Simulation summary

an isolated pair of neutral Ne and Au atoms, lowest electronic state found, relative to the separate atoms
functional: scalar-relativistic PBE0
remark: not checked against measurements
interaction energy (2 Å apart): 1.393 eV
interaction energy (2.2 Å apart): 0.691 eV
interaction energy (2.4 Å apart): 0.344 eV
interaction energy (2.6 Å apart): 0.168 eV
interaction energy (2.8 Å apart): 0.078 eV

non-crystalline SiO2 carrying 4.1 Si-CH3 terminations per nm² of surface, C atom (in a molecule with no bond to the surface; bonded to 2 H, N and C; one of 4 alike) of intact adsorbed Hf(NEtMe)4, adsorption density 0.69 nm⁻²
functional: HSE06 ΔSCF on r²SCAN+rVV10 geometries
remark: its lab check passed, but had no case like this; one small patch, and a learned potential made the glass
core-level C 1s binding energy (from the vacuum level of the adsorbate-free surface, calibrated to one measured line): 290.12 eV

decomposition of chemisorbed or physisorbed CH3CH2CH2C to surface-bound CH3CH2CHC and H on Ni/Si-terminated NiSi(111)
functional: harmonic transition-state theory on r²SCAN+rVV10//rev-vdW-DF2
remark: the same calculation in rev-vdW-DF2 missed its lab check on barriers
log10 of the forward rate constant in s⁻¹ (200 °C): 7.1
log10 of the forward rate constant in s⁻¹ (300 °C): 8.1
log10 of the forward rate constant in s⁻¹ (400 °C): 8.8
log10 of the backward rate constant in s⁻¹ (300 °C, per site at unit coverages): 3.5

bare molybdenum(110), reaction SiMe3(OMe) → SiMe3* + OMe* (SiMe3(OMe) = methoxytrimethylsilane), 1.12 nm² of surface per supercell
functional: RPBE//r²SCAN+rVV10
remark: not checked against measurements
reaction energy (from the separated reactants to the adsorbed products, with the surface annealed): -0.30 eV

(CH3)3CNH2* on Al-terminated Al3Ta(110)
functional: detailed balance with unit sticking on r²SCAN+rVV10//rev-vdW-DF2
remark: the same calculation in rev-vdW-DF2 missed its lab check on binding energies
log10 of the desorption rate constant in s⁻¹ (200 °C): 4.8
log10 of the desorption rate constant in s⁻¹ (300 °C): 6.9
log10 of the desorption rate constant in s⁻¹ (400 °C): 8.4

In-Ga-Zn oxide (amorphous, 1:1:2 metal atomic ratio), O atom (bonded to 2 Ga and 1 Zn at 1.85 to 2.06 Å), quenched, defect-free, sample ID 3
functional: DFT-r2SCAN
remark: such values missed their lab check; a learned potential made the glass
quadrupole coupling C_Q of ¹⁷O: 1.70 MHz
field-gradient asymmetry η: 0.75

In-Ga-Zn oxide (amorphous, 2:1:3 metal atomic ratio), In atom (bonded to 5 O; 3.98 Å from the defect) at an O vacancy (charge +2; the missing O was bonded to 2 In and 2 Zn; nearest metals Zn at 2.5 Å, Zn at 2.5 Å, In at 2.5 Å, In at 3.0 Å and Zn at 3.1 Å)
functional: DFT-r2SCAN
remark: such values missed their lab check, which had only other elements; a learned potential made the glass
quadrupole coupling C_Q of ¹¹⁵In: 259 MHz
field-gradient asymmetry η: 0.47

bare Cu(111), reaction Et* → CH2=CH2* + H* (ligand's decomposition on a metal; following C2H6 → Et* + H), 0.88 nm² cell
functional: r²SCAN+rVV10
activation barrier: 0.73 eV
reverse barrier: 0.39 eV